1. Ag2CdSiTe4 [I-42m]: vdW-DF-C09 ΔH<sub>f</sub> 0.03 eV atom⁻¹
2. Rb<sub>2</sub>HSeI [P2<sub>1</sub>/m]: GGA-PBEsol electron band mass 0.33 m_e
3. La3Y2Si2O12 [C2/m]: GGA-PBEsol mean atomic volume 13.2 Å³/atom
4. In<sub>4</sub>BPSb<sub>4</sub> [R3m]: PET-OMAD-S (machine-learned potential) compression modulus 50 GPa
5. BAlAs<sub>2</sub> [Pmm2], -1.5% equibiaxial strain in (001): r²SCAN (remark: without LO-TO splitting) top zone-centre optical mode 633 cm-1
6. LiInSeS [I2<sub>1</sub>2<sub>1</sub>2<sub>1</sub>]: SevenNet-l3i5 (machine-learned potential) lowest ω<sub>opt</sub>(Γ) (< 0 if imaginary) 74.58 cm-1
7. Si<sub>5</sub>C<sub>3</sub> [R3m], +2% [0001] uniaxial strain, lateral dimensions fixed: WC density of states within about 0.2 eV of the Fermi energy 0.173 states/eV per atom
8. Ga<sub>2</sub>In<sub>2</sub>AlN<sub>5</sub> [R-3m]: LMBJ (remark: doubtful) orientationally averaged effective hole mass (harmonic average) 0.815 m_e